Simulation summary

- monoclinic HfO2(-111), initially bare, with O replaced by 2 Cl at 3.1 per nm², recoil ejection of Hf from the surface, kick along the outward normal to the Hf atom, which has 4 Hf-O and 2 Hf-Cl bonds to the surface and lies 2.33 Å below the highest atom, 1.31 nm² cell at 0 K, one trajectory after a recoil of 21.91 eV, the departing fragment being the kicked atoms with any ligands that hung on them, less any that have broken away: r2SCAN molecular dynamics (remark: may be off, as the trajectory didn't conserve energy well) restoring (binding) force on the ejecting fragment at 10.52 fs 7.04 eV/Å, restoring (binding) force on the ejecting fragment at 22.73 fs 7.72 eV/Å, restoring (binding) force on the ejecting fragment at 36.5 fs 6.22 eV/Å, restoring (binding) force on the ejecting fragment at 49.27 fs 6.33 eV/Å, restoring (binding) force on the ejecting fragment at 67.8 fs 5.83 eV/Å, restoring (binding) force on the ejecting fragment at 89.2 fs 5.96 eV/Å